{"compound": "m-zirconium oxide", "system": "Ta_Zr–Ca_Zr, charge -2, spin 1/2, about C1 symmetry, nucleus: Zr with 7 O at 1.98 to 2.34 Å, 3.9 Å from the atom with the most spin", "method": "PBEsol on HSE06 geometries", "remark": "hardly checked against measurements for such a metal; the isotropic part is numerically unsure by about 3 MHz; the isotropic part lacks core polarization", "⁹¹Zr isotropic hyperfine coupling constant [MHz]": 9.37}
{"compound": "ordered Hf0.5Zr0.5O2", "space_group": "Pc", "system": "point defect Pt_Hf, polar orthorhombic phase, Hf and Zr in alternate (001) planes, charge -3, spin 1/2, about C1 symmetry, nucleus: Zr with 7 O at 2.07 to 2.32 Å, 3.9 Å from the atom with the most spin", "method": "r²SCAN on HSE06 geometries", "remark": "hardly checked against measurements for such a metal; this charge is never the stable one; the isotropic part is numerically unsure by about 3 MHz; the isotropic part lacks core polarization; in a test radical the isotropic part was over 25% off the all-electron value", "⁹¹Zr isotropic hyperfine coupling constant [MHz]": -6.07}
{"compound": "corundum (aluminium oxide)", "system": "Zr_Al–Zn_Al, charge -1, spin 1/2, about C1 symmetry, nucleus: Zr with 6 O at 1.96 to 2.23 Å, part of the defect and with the most spin", "method": "PBEsol on HSE06 geometries", "remark": "hardly checked against measurements for such a metal; much of the isotropic part may be the PAW potential's error; the isotropic part is numerically unsure by about 3 MHz; the orbital term is left out, and may be large; the isotropic part lacks core polarization", "⁹¹Zr isotropic hyperfine coupling constant [MHz]": 98.9}
{"compound": "bixbyite indium sesquioxide", "system": "O_i–Zr_In, charge 0, spin 1/2, on the In site with 6 O at a mean 2.19 Å, about C1 symmetry, nucleus: Zr with 7 O at 2.01 to 2.23 Å, part of the defect, 2.01 Å from the atom with the most spin", "method": "r²SCAN on HSE06 geometries", "remark": "this charge is never the stable one; the isotropic part is numerically unsure by about 3 MHz; the isotropic part lacks core polarization; in a test radical the isotropic part was over 25% off the all-electron value", "⁹¹Zr isotropic hyperfine coupling constant [MHz]": 11.8}